| Crystal | Symmetry | Functional | Energy of mixing from CePt4In and LaPt4In in the F-43m structure [meV/atom] |
|---|---|---|---|
| LaCePt8In2 | P-4m2 | MACE-MPA-0 (machine-learned potential) | 1.314 |